DFT results

HSE06 gives In on Hf's site next to Sn on Hf's site in monoclinic HfO2 (space group P21/c) (charge 0, spin 1/2, about C1 symmetry, nucleus: O with 2 Hf at 2.01 to 2.04 Å and 1 In at 2.20 Å, 2.8 Å from the atom with the most spin) (remark: a lower, rearranged state exists) a site-projected net spin of p character (PAW sphere) of 0.021 electrons.